First-principles data

r²SCAN gives the (210) surface of Zn3BeSe4 (P-43m) a surface energy of 0.6 J/m2.

r²SCAN+rVV10 predicts that the (201) surface of Bi4TeS5 (C2/m) has a surface energy of 0.3 J/m2.